| Formula | Case | Theory | Remark | ¹⁷⁷Hf isotropic hyperfine parameter a_iso [MHz] | ¹⁷⁷Hf dipolar HFC A_dip (A∥ = A_iso + 2A_dip) [MHz] |
|---|---|---|---|---|---|
| ferroelectric orthorhombic hafnium oxide | H-Y pair (H(i)–Y(Hf)), charge +1, spin 1/2, about C1 symmetry, nucleus: Hf with 7 O at 2.03 to 2.31 Å, 4.53 Å from the atom with the most spin | r²SCAN on HSE06 geometries | the electron may be partly the host's own; the isotropic part lacks core polarization | 0.96 | 2.31 |